Simulation summary

Compound & System & Theory & Remark & Result \\
\hline
H-terminated In$_{0.5}$Ga$_{0.5}$P(001)-(2×2) & reaction In(CH3)3(g) + H* → In(CH3)2* + CH4(g) (exchange with a surface group; the molecule's C atom bonds to the surface group's H atom, and the rest of the molecule stays on the surface) at a surface P atom, one H on each dimer, 1.28 nm² cell & transition-state theory on r2SCAN+rVV10 & not checked against measurements; one random arrangement of the alloy & log10 r (r in s⁻¹ per free site), from the gas phase at 1 Torr and 400 °C 1.5; log10 r (r in s⁻¹ per free site), from the gas phase at 1 Torr and 550 °C 1.3; log10 r (r in s⁻¹ per free site), from the gas phase at 1 Torr and 700 °C 1.2; log10 of the rate constant in s⁻¹ from the adsorbed state at 400 °C 6.7; log10 of the rate constant in s⁻¹ from the adsorbed state at 550 °C 7.8; log10 of the rate constant in s⁻¹ from the adsorbed state at 700 °C 8.5 \\
O-site vacancy at the (010)-plane 180° domain wall in Pca2₁ orthorhombic Hf$_{0.5}$Zr$_{0.5}$O$_{2}$ & with the tetragonal pattern kept and the polar layers in register, cations ordered in planes that alternate along c, charge +1, defect at (0.25, 0.75, 0.25) of the non-polar parent's cell, 3-fold O site, one defect per 53 Å² of wall, wall moving with oxygen staying in its cation tetrahedron & PBEsol on r2SCAN+rVV10 geometries & not checked against measurements & E$_{b}$ of the pristine domain wall (same wall area) 0.127 eV \\
hydrogenated amorphous silicon carbide (a-SiC:H, 42 at.% H, Si$_{40}$C$_{44}$H$_{60}$ cell) & reaction Si-Si + H2 → Si-H + H-Si of one molecule with one Si-Si bond, at one 2.29 Å bond picked for a low transition state, with the attacked Si bonded to 2 C and 2 Si, and the leaving Si to 1 H, 2 C and 1 Si at angles of 94°, 107° and 116° to the bond, with the molecule beside it, before it reacts & r2SCAN+rVV10 & the glass is a bond-switching model & d(Si_attacked–Si_leaving) 2.29 Å; distance between the attacked Si and the attacking H of the molecule 4.06 Å; H–H separation between the attacking and transferring atoms of the molecule 0.75 Å; r(leaving Si···transferred H) 3.05 Å \\
Ru(0001) (clean surface) & reaction AcOH → OAc* + H* (by O-H scission; AcOH = acetic acid), 1.01 nm² cell & optB88-vdW//r2SCAN+rVV10 & not checked against measurements & ΔE$_{r}$ for forming the adsorbed products from the non-interacting reactants, with the surface annealed -1.94 eV \\
amorphous oxide with a metal composition of In:Ga:Zn = 3:2:1 & O atom (bonded to 3 In and 1 Zn; 3.94 Å from the defect) at an O vacancy holding one H (charge +1; as H on metal; the missing O was bonded to 2 In and 2 Ga; nearest metals Ga at 2.1 Å, In at 2.2 Å, In at 2.2 Å, Ga at 2.4 Å and In at 3.5 Å) & r²SCAN & such values missed their lab check; a learned potential made the glass & ¹⁷O QCC (C_Q) 1.24 MHz; asymmetry parameter η of the electric field gradient tensor 0.85 \\
gas-phase ion-pair formation e⁻ + CH2FCH=CH2 → C2H3⁺ + CH2F⁻ + e⁻ & parent molecule: 3-fluoropropene & r2SCAN-D4//ωB97X-D3(BJ) & not checked against measurements & thermochemical threshold E$_{th}$(0 K) 12.75 eV \\
amorphous oxide with a metal composition of In:Ga:Zn = 1:1:2 & O atom (neighbours Zn at 1.95 Å (which has 4 O), In at 2.16 Å (5 O), In at 2.17 Å (5 O); 3.26 Å from the defect) at an O vacancy holding one H (charge 0; as H on metal; the missing O was bonded to 1 In, 1 Ga and 2 Zn; nearest metals In at 2.0 Å, In at 2.0 Å, Zn at 2.1 Å, Ga at 2.6 Å and Zn at 3.3 Å) & LAK on r2SCAN geometries & a learned potential made the glass; it may ionize in a larger cell; this form is never the stable one in HSE06 & s contribution to the local spin moment in the PAW sphere 0.009 electrons; atomic p spin population (PAW sphere) 0.045 electrons \\
electron-induced heterolytic cleavage SeO$_{2}$Br$_{2}$ → SeOBr$_{2}$⁺ + O⁻ in the gas phase & - & ωB97M-V//ωB97X-D3(BJ) & not checked against measurements; unsure, as CCSD(T) disagrees & thermochemical threshold E$_{th}$(0 K) 11.03 eV \\